Computed values

We ran DFT (PBEsol) on LiSc3Pd4 in Im-3m and found that its ΔE_f is -0.77 eV per atom.